Computed values

AuBaNpO6 in No. 5 by HSE -> calculated min. direct gap 2.56 eV, calculated band gap in the presence of spin-orbit coupling 2.24 eV, calculated direct band gap with SOC 2.26 eV
Cs3ScSe6Y2 in No. 12 by HSE -> calculated min. direct gap 2.97 eV, calculated band gap in the presence of spin-orbit coupling 2.32 eV, calculated direct band gap with SOC 2.93 eV
ordered Rb0.75Na0.25F in No. 139 by HSE -> calculated min. direct gap 7.48 eV, calculated band gap in the presence of spin-orbit coupling 7.44 eV
AsGa2Se4 in No. 126 by HSE -> calculated min. direct gap 2.26 eV, calculated band gap in the presence of spin-orbit coupling 2.12 eV
Cu2F6Zn in No. 58 by HSE -> calculated min. direct gap 4.84 eV
KNd(SO4)2 in P21/c by HSE (remark: 4f levels left out) -> calculated min. direct gap 7.54 eV
MgS4SiTl2 in No. 121 by HSE -> calculated min. direct gap 1.55 eV, calculated band gap in the presence of spin-orbit coupling 1.23 eV, calculated direct band gap with SOC 1.34 eV
C16H12MnN8 in No. 15 by HSE -> calculated min. direct gap 3.82 eV
BO4Sb in No. 141 by HSE -> calculated min. direct gap 3.56 eV, calculated band gap in the presence of spin-orbit coupling 3.53 eV, calculated direct band gap with SOC 3.57 eV
K6MoP4 in No. 186 by HSE -> calculated min. direct gap 1.58 eV, calculated band gap in the presence of spin-orbit coupling 1.49 eV
CuGa2O4 in I41/amd by HSE -> calculated min. direct gap 3.08 eV
C2H10N2S4W in P212121 by r²SCAN+rVV10 -> calculated min. direct gap 2.50 eV, calculated band gap in the presence of spin-orbit coupling 2.44 eV